Computed values

According to HSE06 with spin–orbit coupling, monoclinic InSe2 (C2/m) has an intrinsic carrier density at 600 K of 6.6e+15 cm^-3 and an intrinsic carrier density at 900 K of 2.4e+17 cm^-3.